First-principles data

## Na4Ta2NbBiO12 [I4/mmm, No. 139]
PBE results
remark: doubtful: the cell and its end members may not have kept one structure
energy of mixing from Na2TaNbO6 and Na2TaBiO6 in the P4/mmm structure: -10.65 meV/atom